Calculated properties

When O at the Σ5 (210)[001] symmetric tilt grain boundary in fcc Ag (one solute atom per 0.75 nm²) is calculated with r²SCAN (remark: not checked against measurements), the free-surface segregation energy, ΔE<sub>seg</sub>^FS, relative to interstitial solute in bulk Ag, for the lowest-energy site on either fracture surface (negative = segregation favored) is -0.99 eV.